amorphous InGaZnO_x (In/Ga/Zn molar ratio 5/1/3), O atom (neighbours Zn at 1.99 Å (which has 4 O), In at 2.13 Å (6 O), In at 2.21 Å (5 O), In at 2.31 Å (6 O)), quenched structure 2, no defects, broadening of 1 eV, energy axis shifted so the ZnO peak matches experiment by r²SCAN with a full core hole (remark: not checked against measurements; a learned potential made the glass) => peak cross-section of the O K-edge absorption (1st of 2 peaks) 1.05 Mb, peak cross-section of the O K-edge absorption (2nd of 2 peaks) 0.86 Mb
gas-phase reaction AlH2(OtBu) → AlH2(OH) + Me2C=CH2 by transition-state theory on PBE0-D3(BJ) (remark: not checked against measurements) => log10 of the high-pressure rate constant in s⁻¹ (200 °C) -13.0, log10 of the high-pressure rate constant in s⁻¹ (300 °C) -8.3, log10 of the high-pressure rate constant in s⁻¹ (400 °C) -5.0
non-crystalline InGaZnO4 formed by cooling at 3 kelvin per picosecond, 15 O atoms (those within 4 Å of the defect) at an O vacancy holding one H (charge -1; as H on metal; the missing O was bonded to 1 Ga and 3 Zn; nearest metals Zn at 2.0 Å, Ga at 2.0 Å, In at 2.1 Å, Zn at 2.8 Å and Ga at 2.9 Å) by r2SCAN (remark: not checked against measurements; a learned potential made the glass; metals trap two of the electrons, and in HSE06 such forms are almost never as stable as charge +1; without the cell's charged background, about 0.2 eV higher per unit of positive charge) => mean initial-state O 1s binding-energy shift (relative to the same atoms without the defect) -0.15 eV
aqueous cleavage of the Si-H bond of Si(SiH3)(NH2)(OH)-H (a cluster model of silicon with nitrogen) by F⁻, 3 additional explicit water molecules, 1 M etchant, associative mechanism by DLPNO-CCSD(T)/CBS//B3LYP-D4 plus ωB97M-V/SMD solvation (remark: this method missed its lab check; the change with temperature is unreliable) => log10 of the Eyring rate per bond in s⁻¹ (80 °C, 1 mol/L of etchant) -0.7
the fcc Ir(111) / 3.5 S atoms per nm² / fcc Ir(111) junction, listed from the bottom up, close-packed rows parallel, the two leads twinned by RPBE (remark: the same calculation in r2SCAN missed its lab check; an idealized interface; the parted faces rebuild) => work of separation (at the weakest cut) 2.56 J/m²
gas-phase dissociative ionization e⁻ + SnH3(OiPr) → SnH3 + OiPr⁺ (rearranged) + 2 e⁻ by PBE0-D3(BJ)//ωB97X-D3(BJ) (remark: not checked against measurements) => thermochemical threshold energy at 0 K 8.80 eV
first intermediate in the aqueous cleavage of the Ge-N bond of Ge(OH)3-NHGeH3 (a cluster model of germanium oxynitride) by OH⁻, 3 further explicit waters, etchant at 1 mol/L, associative path; at this point: adduct by ωB97M-V/SMD//B3LYP-D4 => Ge-N Wiberg bond order (bond to the leaving group) 0.76, intrinsic atomic orbital charge on the central Ge 1.65 e, intrinsic atomic orbital charge on the leaving N -1.05 e
H-covered Si(100)-p(2×1) with all dimers doubly occupied (one H per dimer Si), Sn atom (in C6H18N3Sn; bonded to 3 N, and to Si of the surface) of the adsorbed product of the step Si-H* + Sn(NMe2)4 → Si-Sn(NMe2)3* + HNMe2, coverage 0.85 × 10¹⁴ cm⁻² by r²SCAN on r²SCAN+rVV10 geometries (remark: the product may have lower forms) => Bader charge of Sn (ground state) 1.60 e, Bader charge of Sn (with the core hole, counting its charge) 1.60 e, adsorbate's gain of Bader electrons with the core hole (which overstates the charge transfer) 0.54